* Sn2PbSi in P21/m, (010) surface, 4.4 Å film: r2SCAN density of states within about 0.2 eV of the Fermi level 0.431 states/eV per atom
* monoclinic Sn₂TiHfS₈ in C2/m: r2SCAN (remark: doubtful: it includes the strain energy of another functional's geometry) formation energy -1.0 eV/atom